Ga1 In1 O4 Zn1 in #160, Ba atom occupying an In lattice site (BaIn)
functional: HSE06
remark: the host's gap may be too narrow; not checked against measurements
transition level above valence band (0/-1): 0.32 eV
transition level below conduction band (0/-1): 2.72 eV

beta-gallium sesquioxide in C2/m, Tc substituting for Ga, ground-state structure at each charge state q
functional: DD-r2SCAN
remark: not checked against measurements
transition level above valence band (+1/0): 4.31 eV
pressure coefficient of the transition level's height above the valence band (+1/0): 7 meV/GPa
pressure coefficient of the transition level's depth below the conduction band (+1/0): 38 meV/GPa

alpha-quartz SiO₂ in #154, Sn atom occupying a Si lattice site next to an O-site vacancy (SnSi–VO), net spin 0 μB at charge 0 and 1 μB at charge -1
functional: r2SCAN
remark: this method missed its lab check
transition level above valence band (0/-1): 5.45 eV
transition level below conduction band (0/-1): 1.16 eV

trigonal YOF, Mg atom occupying an Y lattice site (MgY)
functional: r2SCAN with HSE06 band edges
remark: the carriers may be the host's own; a charge may not be stable; the host's gap may be too narrow; the carriers probably lie mostly on the host's atoms; this method missed its lab check
transition level above valence band (+2/+1): 0.75 eV
transition level below conduction band (+2/+1): 5.89 eV